Simulation summary

Calculations on a surface Si atom (bonded to H, 3 Co and 3 Si; level with the adsorbate-free surface's top heavy atom) beside reacted GeH4 (split into GeH2 (on Co and Si) and 2 × H (on Si)) on bare CoSi2(111), ending in a Si-Co-Si trilayer (coverage 0.91 per nm²) with r2SCAN ΔSCF on r2SCAN+rVV10 geometries (remark: its lab check passed, but had no case like this; other products may be lower) yield a Si 2p3/2 BE (vs. EF, one-point calibration to experiment) of 98.97 eV, a Si 2p3/2 core-level shift with respect to the substrate line of -0.42 eV, an initial-state term of ΔEB(Si 2p3/2) relative to the substrate line of -0.46 eV and a screening component of the substrate-referenced silicon 2p3/2 binding-energy shift of 0.04 eV.
Calculations on NH(ads) + O(ads) → OH(ads) + N(ads) on Al-terminated Al3Ta(110) with harmonic transition-state theory on r2SCAN+rVV10//rev-vdW-DF2 (remark: the same calculation in rev-vdW-DF2 missed its lab check on barriers) yield a log10 k_fwd (s⁻¹ per site, unit coverages) at 200 °C of 1.0, a log10 k_fwd (s⁻¹ per site, unit coverages) at 300 °C of 3.1, a log10 k_fwd (s⁻¹ per site, unit coverages) at 400 °C of 4.5 and a common logarithm of the rate constant of the back reaction in s⁻¹ per site, at 300 °C and unit coverages of 12.4.